{"compound": "(1 0 0)-oriented La2Ni2In surface", "space_group": "P4/mbm, tetragonal", "system": "slab thickness = 3.8 Å", "method": "PBE", "work function φ [eV]": 2.3}
{"compound": "Zn3SSeTe", "space_group": "P3m1, trigonal", "system": "neutral Te_i defect, calculated in a cell of 36 atoms", "method": "PBE", "maximum host-atom displacement Δr_max [Å]": 1.629}
{"compound": "CdZnCl4", "space_group": "P2/m", "method": "PBE+D3(BJ)", "bulk elastic modulus [GPa]": 23}
{"compound": "Mg", "system": "(10-11) film, about 11 Å thick, with Li for the outermost Mg", "method": "PBE+D3(BJ)", "density of states N(E) averaged over approximately E_F ± 0.2 eV [states/eV per atom]": 0.455}